Computed values

PBEsol predicts that Ge3O9SiSn in C2 (remark: doubtful: the cell and its end members may not have kept one structure) has an enthalpy of mixing ΔH_mix from the C2 end members SnGe4O9 and SnSi4O9 of 23.52 meV per atom.